[r²SCAN+rVV10] polar orthorhombic (Pca21) HfO2 with Gd on 12.5% of the cation sites and compensating vacancies on 3.12% of the O sites, clamped to the polar phase's (001) plane at -2% biaxial strain, in its own lowest orientation, one quasi-random Hf28Gd4O62 cell: mean net Bader charge of Gd = 2.20 e, mean net Bader charge of Hf = 2.72 e, mean net Bader charge of O = -1.37 e